Computed values

DFT-r2SCAN predicts that Zn4HfN4 in R-3m has a net magnetic moment μ of 0.00 μ_B/atom.
DFT-r2SCAN predicts that NiAlGe2 in P3m1 has a net magnetic moment μ of 0.00 μ_B/atom.
r²SCAN+rVV10 predicts that NiTe5Zn3 in P3 (remark: the magnetic order is undecided) has a net magnetic moment μ of 0.03 μ_B/atom.
DFT-r2SCAN predicts that LiN2W in P6_3/mmc (remark: the magnetic order is undecided) has a net magnetic moment μ of 0.13 μ_B/atom.
DFT-r2SCAN predicts that MgNi5Sc in R3m (remark: the magnetic order is undecided) has a net magnetic moment μ of 0.09 μ_B/atom.
DFT-HSE06 gives CuFeRh4O8 in F-43m a net magnetic moment μ of 0.36 μ_B/atom.
DFT-r2SCAN gives Nb2PdSc in P4/mmm a net magnetic moment μ of 0.00 μ_B/atom.
DFT-r2SCAN predicts that GaLaO6Y2 in P2_1 has a net magnetic moment μ of 0.00 μ_B/atom.
DFT-r2SCAN gives Be4HfIr in F-43m a net magnetic moment μ of 0.00 μ_B/atom.
DFT-r2SCAN predicts that CaNiSnN2 in R3m has a net magnetic moment μ of 0.00 μ_B/atom.
r²SCAN+U predicts that Ni3TiO5 in P-1 has a net magnetic moment μ of 0.00 μ_B/atom.
r²SCAN+rVV10 predicts that Al2S5V2 in R-3m has a net magnetic moment μ of 0.00 μ_B/atom.
DFT-r2SCAN gives BGeMn3 in Pm-3m a net magnetic moment μ of 2.12 μ_B/atom.
DFT-r2SCAN predicts that W3SiN6 in P-3m1 has a net magnetic moment μ of 0.00 μ_B/atom.
DFT-r2SCAN gives AgLa3O5 in Pbca a net magnetic moment μ of 0.00 μ_B/atom.
r²SCAN+U+rVV10 gives BiCoGeO5 in P-1 a net magnetic moment μ of 0.00 μ_B/atom.
DFT-r2SCAN gives double perovskite La2LiO6Ta a net magnetic moment μ of 0.00 μ_B/atom.
DFT-r2SCAN predicts that CuGa3O5 in Pnma has a net magnetic moment μ of 0.00 μ_B/atom.
DFT-r2SCAN gives Co6MgP4 in P-6m2 (remark: the magnetic order is undecided) a net magnetic moment μ of 0.18 μ_B/atom.
r²SCAN+U gives LaMnO4Rh in P4/nmm (remark: the magnetic order is undecided) a net magnetic moment μ of 0.63 μ_B/atom.
DFT-r2SCAN gives lithium hexafluorosilicate in P321 a net magnetic moment μ of 0.00 μ_B/atom.
DFT-r2SCAN gives NiRuW in P4/nmm a net magnetic moment μ of 0.00 μ_B/atom.
DFT-r2SCAN gives Ca3Ru in R-3m a net magnetic moment μ of 0.00 μ_B/atom.
DFT-r2SCAN gives GeOsRe4Tc4 in Amm2 a net magnetic moment μ of 0.00 μ_B/atom.
DFT-r2SCAN gives TcZn4Zr in F-43m a net magnetic moment μ of 0.00 μ_B/atom.
DFT-r2SCAN gives In2Pt7Y in I4/mmm a net magnetic moment μ of 0.00 μ_B/atom.
r²SCAN+rVV10 predicts that CuTiO2(TeO3) in P21/c has a net magnetic moment μ of 0.00 μ_B/atom.
DFT-r2SCAN gives Ti2MnC2H in P4/nmm a net magnetic moment μ of 0.60 μ_B/atom.
DFT-r2SCAN gives MgMoO6Y2 in Pmmn (remark: the magnetic order is undecided) a net magnetic moment μ of 0.00 μ_B/atom.
DFT-r2SCAN gives Ba3N2 in R-3c a net magnetic moment μ of 0.00 μ_B/atom.
DFT-HSE06 predicts that CoGeNi4O8 in F-43m has a net magnetic moment μ of 0.21 μ_B/atom.
r²SCAN+rVV10 gives GaIrZn in C2/c a net magnetic moment μ of 0.00 μ_B/atom.